At the r2SCAN level, wolframite-type FeVO4 [P2/c] shows a mean Fe spin moment together with the spin it induces in its surroundings of 4.91 Bohr magnetons.